DFT results

substrate-free ZrO2 film with a thickness of 6 cation layers, cut parallel to the (111) plane of the polar Pca21 crystal, polar c axis, 1×2 supercell, 2 OH⁻ adsorbed on the positive surface and as many H⁺ on the negative surface per 92 Å² cell by r2SCAN+rVV10 (remark: not checked against measurements) => average bond length of 2-fold coordinated O at the negative polar surface 2.01 Å, average net Bader charge of O with 2 cation neighbors at the P− surface -1.28 e, average bond length of 3-fold coordinated O at the negative polar surface 2.16 Å, average net Bader charge of O with 3 cation neighbors at the P− surface -1.34 e, average bond length of 4-fold coordinated O at the negative polar surface 2.19 Å, average net Bader charge of O with 4 cation neighbors at the P− surface -1.34 e
free-standing (011)-oriented film of polar orthorhombic HfO2 (Pmn21, 4 cation layers thick), Miller indices based on a 3.4 × 5.1 × 3.8 Å unit cell, unpassivated, surfaces named according to the polarization before relaxation by r2SCAN+rVV10 (remark: not checked against measurements; the film left that phase as it relaxed, and what it became depends on the search) => ⟨dM–O⟩ for μ_2-O at the positive polar surface 1.98 Å, mean Bader charge of 2-coordinate oxygen at the positively polarised face -1.22 e, ⟨dM–O⟩ for μ_3-O at the positive polar surface 2.13 Å, mean Bader charge of 3-coordinate oxygen at the positively polarised face -1.33 e, ⟨dM–O⟩ for μ_4-O at the positive polar surface 2.19 Å, mean Bader charge of 4-coordinate oxygen at the positively polarised face -1.36 e
free-standing (101) slab of tetragonal (P42/nmc) Hf0.5Zr0.5O2 with 5 cation layers, (hkl) in the 3.6 × 3.6 × 5.2 Å cell setting, Hf/Zr ordered in alternate planes, in-plane εxx = εyy = +3%, no adsorbates by r2SCAN+rVV10 (remark: not checked against measurements; it may have no barrier to the lower form; only metastable) => ⟨dM–O⟩ for μ_2-O at the positive polar surface 2.03 Å, mean Bader charge of 2-coordinate oxygen at the positively polarised face -1.28 e, ⟨dM–O⟩ for μ_3-O at the positive polar surface 2.18 Å, mean Bader charge of 3-coordinate oxygen at the positively polarised face -1.34 e, ⟨dM–O⟩ for μ_4-O at the positive polar surface 2.23 Å, mean Bader charge of 4-coordinate oxygen at the positively polarised face -1.34 e